Simulation summary

According to rev-vdW-DF2//r2SCAN+rVV10, bis(2,4-dimethylpentadienyl)ruthenium adsorbed on a full inhibitor layer of acetylacetone (enol) (bound by Hacac + NH2* → C5H7O2* + NH3; 3.4 per nm²) on amorphous Si3N4 with 4.3 NH2 and 4.3 NH per nm² (1.16 nm² cell) (remark: not checked against measurements; one patch of a glass that a learned potential made; the slab has a lower form) has an adsorption energy for molecular (undissociated) adsorption, negative if favorable of -0.61 eV.